According to SOGGA11, Sr<sub>3</sub>Zn<sub>3</sub>Cd<sub>2</sub>InGa<sub>6</sub> (C2, #5) (remark: doubtful: it includes the strain energy of another functional's geometry) has a mixing energy relative to SrZnInGa<sub>2</sub> and SrZnCdGa<sub>2</sub> in the Imm2 structure of -0.305 meV atom⁻¹.